Computed values

Na substituting for Cd in CdSe [Fm-3m] (1 in 16) was studied in DFT-PBEsol, where its DOS within ~0.4 eV of EF equals 0.416 states/eV per atom.
Sc incorporated on the Ti sublattice in γ′-TiCo3 (1 in 8) was studied in DFT-r2SCAN (remark: doubtful), where its DOS within ~0.4 eV of EF equals 0.760 states/eV per atom, its spin polarization around the Fermi energy equals -84.89 %, its net spin magnetic moment per cell equals 23.98 μB and its maximum atom-resolved spin moment equals 1.298 μB.
Within DFT-PBEsol, Ca2Ni4InSb3 [P-4m2, No. 115] is found to have a DOS within ~0.4 eV of EF of 0.553 states/eV per atom.
Within r2SCAN+SOC, As incorporated on the Ge sublattice (site 1 of 5) in ordered Sn0.5Si3Ge2.5C [P1, No. 1] (1 in 10) is found to have a DOS within ~0.4 eV of EF of 0.130 states/eV per atom.
Ga incorporated on the Hg sublattice in BaHg2 [Imma, No. 74] (1 in 16) was studied in DFT-HSE06, where its DOS within ~0.4 eV of EF equals 0.629 states/eV per atom.
A neutral Pt-on-Sn antisite defect (site 2 of 3) in Ca2RhPt3Sn4 [P-4m2, No. 115] (30-atom cell) was studied in DFT-r2SCAN, where its DOS within ~0.4 eV of EF equals 0.481 states/eV per atom.
A neutral Y vacancy (4-fold site) in Y3Al2 [P4/mbm, No. 127] (30-atom cell) was studied in DFT-r2SCAN, where its DOS within ~0.4 eV of EF equals 1.029 states/eV per atom.
Within DFT-r2SCAN, Ta incorporated on the Ca sublattice in CaMgLa2 [P4/mmm, No. 123] (1 in 8) is found to have a DOS within ~0.4 eV of EF of 1.181 states/eV per atom.
Within r2SCAN+rVV10, HfW2MoSi7As [Amm2, No. 38] (middle pair) is found to have a DOS within ~0.4 eV of EF of 0.246 states/eV per atom.
Within BEEF-vdW, a neutral Zn vacancy (8-fold site) in Sc3Pt2Zn9 [C2/m, No. 12] (28-atom cell) is found to have a DOS within ~0.4 eV of EF of 0.565 states/eV per atom.
ordered ZrTaSe3.75S0.25 [P3m1, No. 156] was studied in HSE06+D3(BJ), where its DOS within ~0.4 eV of EF equals 0.298 states/eV per atom.
A neutral Sb vacancy (site 1 of 3) in Sr2CaPd3Sb4 [P-4m2, No. 115] (30-atom cell) was studied in DFT-HSE06, where its DOS within ~0.4 eV of EF equals 0.364 states/eV per atom.